Calculated properties

| Formula | Space group | Theory | ρ [g/cm3] |
|---|---|---|---|
| trigonal Cu7Si2 | P-3m1, No. 164 | r2SCAN meta-GGA | 7.93 |